Computed values

Compound, Symmetry, System, Method, Remark, Result
cubic ScCu, Pm-3m, in the ScAu lattice, PET-OMAD-S (machine-learned potential), -, bulk modulus K 56 GPa
B11 TiAg, P4/nmm, -, DFT (PBEsol), without LO-TO splitting, highest optical phonon frequency at Γ 304 cm⁻¹
cubic platinum dialuminide, Fm-3m, in the PtSn₂ lattice, PBEsol+SOC, -, density of states within about 0.2 eV of the Fermi energy 0.472 states/eV per atom; avg. Fermi velocity vF 8.751 10⁵ m/s
tetragonal LaLuV₂O₈, I-4m2, -, DFT (r2SCAN), -, effective mass of electrons 1.22 m_e